First-principles data

Ta2CoF12 in P-1, no. 2 | r2SCAN+U+rVV10 shifted to the HSE06 gap | refractive index at long wavelengths 1.57 | electronic permittivity 2.46 | refractive index at 589 nm 1.58 | birefringence at long wavelengths 0.018 | birefringence at 589 nm 0.019 | Abbe number 59
Na2GeOSe2 in Cmc2_1, no. 36 | r2SCAN shifted to the HSE06 gap | refractive index at long wavelengths 2.00 | electronic permittivity 4.00 | refractive index at 589 nm 2.09 | birefringence at long wavelengths 0.291 | birefringence at 589 nm 0.351 | Abbe number 14
CdKAsBr6 in P312, no. 149 | r2SCAN+rVV10 shifted to the HSE06 gap | refractive index at long wavelengths 2.08 | electronic permittivity 4.33 | refractive index at 589 nm 2.19 | birefringence at long wavelengths 0.031 | birefringence at 589 nm 0.043 | Abbe number 12
HfCuLiSe3 in P2_1/m, no. 11 | r2SCAN shifted to the HSE06 gap | refractive index at long wavelengths 2.86 | electronic permittivity 8.20 | refractive index at 589 nm 3.37 | birefringence at long wavelengths 0.293 | birefringence at 589 nm 0.664 | onset of direct absorption at 1 per μm 1.69 eV
In2TlNaCl4 in P2/m, no. 10 | r2SCAN+rVV10 shifted to the HSE06 gap | refractive index at long wavelengths 2.12 | electronic permittivity 4.51 | refractive index at 589 nm 2.35 | birefringence at long wavelengths 0.018 | birefringence at 589 nm 0.087 | onset of direct absorption at 1 per μm 2.13 eV
ZrCuFrS3 in Cmcm, no. 63 | r2SCAN shifted to the HSE06 gap | refractive index at long wavelengths 2.59 | electronic permittivity 6.70 | refractive index at 589 nm 2.96 | birefringence at long wavelengths 0.393 | birefringence at 589 nm 0.681 | onset of direct absorption at 1 per μm 1.57 eV
K2Na2SeS in P4mm | r2SCAN+rVV10 shifted to the HSE06 gap | refractive index at long wavelengths 1.88 | electronic permittivity 3.55 | refractive index at 589 nm 1.96 | birefringence at long wavelengths 0.028 | birefringence at 589 nm 0.032 | Abbe number 15
MoP4O12 in P-1, no. 2 | r2SCAN+U shifted to the HSE06 gap | refractive index at long wavelengths 1.73 | electronic permittivity 2.98 | refractive index at 589 nm 1.78 | birefringence at long wavelengths 0.112 | birefringence at 589 nm 0.169 | onset of direct absorption at 1 per μm 2.51 eV